Computed values

## BaV$_2$P$_2$ (I4/mmm)
HSE results
computed E$_{gap}$: 0.00 eV

## Zn$_5$S$_4$Te (I$\bar{4}$m2)
GGA-PBEsol results
computed E$_{gap}$: 1.01 eV

## TiSi$_2$O$_6$ (C2)
evGW0@PBEsol results
computed E$_{gap}$: 8.03 eV

## Hg$_2$SiGeTe$_2$ (Pm)
N12-SX results
computed E$_{gap}$: 0.00 eV

## Y$_3$LuB$_4$ (Cm), -1.6% (001) biaxial strain
GGA-PBEsol results
computed E$_{gap}$: 0.00 eV

## RhIn2 (Fm-3m)
HSE12s results
computed E$_{gap}$: 0.00 eV

## CdScAsS (R3m)
DD-PBE0 results
computed E$_{gap}$: 2.27 eV

## BSi$_2$P (I$\bar{4}$2d)
DFT-LDA results
computed E$_{gap}$: 0.23 eV

## K4CaSnSe2Te2 (Pm), on the lattice of K4SnPbSe2Te2
revM06 results
computed E$_{gap}$: 3.24 eV

## Si$_5$GeSn$_4$ (I$\bar{4}$m2), at p = 4 GPa
HSE results
computed E$_{gap}$: 0.76 eV

## CrNi$_3$S$_4$ (P$\bar{4}$3m)
HSE results
computed E$_{gap}$: 0.00 eV

## TaRuCo (P6$_3$/mmc), at p = 6 GPa
DFT-LDA results
computed E$_{gap}$: 0.00 eV